First-principles data

[RPBE] near-interface regular Ga–O bond, a-Al₂O₃ on a-In₃GaZn₂O₈, 0.4 Å into the amorphous Al2O3 from interface 1, total charge 0, reaction: Ga-O + HF → Ga-F + H-O (remark: one path at one site in one model; no saddle lies above both ends; not checked against measurements): apparent activation energy relative to the separated neutral site and gas-phase HF = 1.14 eV
[DFT-r2SCAN] a regular In-O bond near the interface of amorphous Al2O3 on amorphous InGaZn4O7, 2.0 Å into the amorphous InGaZn4O7 from interface 2, total charge 0, reaction: among the atoms of In-O + HF, a step that breaks In-O, Zn-F, Zn-O, Zn-O, O-H and Al-O and forms In-F, Zn-O, Zn-O, Zn-F, O-Al, Al-O and O-H (remark: one path at one site in one model; a more direct path may be much lower; not checked against measurements): apparent activation energy relative to the separated neutral site and gas-phase HF = 0.31 eV
[DFT-HSE06] near-interface regular Zn–O bond, a-HfO₂ on a-InGaZn₄O₇, 0.2 Å into the amorphous HfO2 from interface 1, total charge 0, reaction: among the atoms of Zn-O + HF, a step that breaks Zn-O, Zn-O, Hf-O, Hf-F, Hf-O, Hf-O, Hf-F, Hf-O and O-H and forms Ga-O, Hf-O, Hf-O, Hf-O, Hf-F, Hf-F and O-H (remark: one path at one site in one model; a more direct path may be much lower; not checked against measurements): apparent activation energy relative to the separated neutral site and gas-phase HF = 0.67 eV